Computed values

Formula; Space group; Case; Theory; Remark; ΔE_sub [eV]
4H-SnS2; -; As on the Sn site, 1 of 8 replaced; DFT-LDA; doubtful: it includes the strain energy of another functional's geometry; 1.50
CoFe3Nb2; R-3m, no. 166; Ga on the Co site, 1 of 4 replaced; DFT (r2SCAN); -; -0.47
Sn4IrRuCa2; Amm2, no. 38; Fe on the Ir site, 1 of 4 replaced; DFT (r2SCAN); -; 1.70
HgLiFrSe2; I-4m2, no. 119; Bi on the Se site, 1 of 10 replaced; hybrid DFT (HSE06); doubtful: it includes the strain energy of another functional's geometry; 2.22
ε-FeSi-type NiSi; -; W on the Si site, 1 of 16 replaced; r2SCAN+SOC; -; 0.79
CSi7; P-4m2; P substituting for Si (site 2 of 4), 1 in 28; DFT (PBEsol); -; 0.53
LaAl3Si; I4mm; Ge substituting for Al (5-fold site), 1 in 15; vdW-DF3-opt2; doubtful: it includes the strain energy of another functional's geometry; -0.13
Ba2Sc2O5; Pbam; Cs substituting for Ba, 1 in 8; DFT (r2SCAN); -; 4.84